Calculated properties

Compound  Symmetry  System  Theory  Remark  Surface energy σ [J/m²]  experimental value
V8W (101)  I4/mmm  5.7 Å film  DFT-HSE06  doubtful: it includes the strain energy of another functional's geometry  2.90  -
AgCuIn2Se4  I-42m  (100) surface, 11.8 Å film  DFT-PBEsol  -  0.79  -
Ta3Mo5  I4/mmm  (100) surface, 4.5 Å film  EAM (force field)  -  2.16  -
InGa4AsSb4 (100)  Imm2  8.7 Å film  DFT-r2SCAN  -  0.55  -
TiNbWAl  P4mm  (110) surface, 11.5 Å film  DFT-PBEsol  -  2.44  -
Ca3TaN3 (001)  Cmcm  7.6 Å film  PET-MAD-S 1.6 (machine-learned potential)  -  0.87  -
Pd (palladium)  Fm-3m  (311)-oriented surface, 3.5 Å film  DFT-HSE06  doubtful: it includes the strain energy of another functional's geometry  1.51  Pd (fcc, Fm-3m): mean surface energy = 2.1 J/m²
Y2Ni3Cu (10-10)  P6_3/mmc  8.8 Å film  DFT-r2SCAN  -  1.40  -
RuZn2Si (10-10)  P6_3/mmc  10.3 Å film  DFT-HSE06  doubtful: it includes the strain energy of another functional's geometry  1.96  -
NbNi2 (001)  I4/mmm  11.7 Å film  DFT-PBEsol  -  2.69  -
LaScSe2  R-3m  (11-20) surface, 11.9 Å film  DFT-HSE06  doubtful: it includes the strain energy of another functional's geometry  0.81  -
Be2Hf (11-20)  P6/mmm  3.8 Å film  DFT-HSE06  doubtful: it includes the strain energy of another functional's geometry  2.58  -
AuBiTe (001)  P2_13  13.8 Å film  r2SCAN+D3(BJ)-ATM+SOC  doubtful: it includes the strain energy of another functional's geometry  0.43  -
Ca3Ir2Ge4 (010)  C2/m  8.6 Å film  r2SCAN+SOC  doubtful: it includes the strain energy of another functional's geometry  1.03  -
NbW  Fd-3m  (111) surface, 11.1 Å film  DFT-PBEsol  -  3.23  -
BaCa4Zn (110)  P4/mmm  10.8 Å film  PET-OMAD-S (machine-learned potential)  -  0.39  -
ZrCoSi (001)  Pnma  7.0 Å film  DFT-HSE06  doubtful: it includes the strain energy of another functional's geometry  2.76  -
Rh5Zn (101)  P4/mmm  7.8 Å film  DFT (LDA)  doubtful: it includes the strain energy of another functional's geometry  2.78  -
SrGaTaO5 (110)  C2/c  10.4 Å film  vdW-DF-cx  doubtful: it includes the strain energy of another functional's geometry  1.02  -
TaNbW2  P4/mmm  (110) surface, 6.8 Å film  r2SCAN+SOC  -  3.08  -
Mg4PdZn2 (0001)  R-3m  7.2 Å film  HISS  doubtful: it includes the strain energy of another functional's geometry  0.77  -
Ag3Cu2Al3 (11-20)  R3m  7.1 Å film  BEEF-vdW  doubtful: it includes the strain energy of another functional's geometry  0.99  -
CaMnOS (100)  Cmc2_1  5.6 Å film  r2SCAN+rVV10  not the ground state; doubtful: it includes the strain energy of another functional's geometry  1.02  -
CsAlH2 (100)  Cmcm  5.9 Å film  DFT-PBEsol  -  0.28  -